{"formula": "α-cristobalite SiO2(101) with 4.9 single silanols per nm²", "case": "loss peak (mostly the O-H stretch of hydrogen-bonded OH bonded to Si) in the infrared difference spectrum (after less before, reacting groups only, field normal to the surface, 20 cm-1 line width) of the step O-HfCl3* + NH3 → O-HfCl2(NH2)* + HCl (earlier: HfCl4 binds at O-H and loses Cl as HCl), 1.6 nm² cell", "xc": "r²SCAN+rVV10", "remark": "such values missed their lab check in r2SCAN+rVV10; the product may have lower forms", "harmonic frequency [cm-1]": 3634}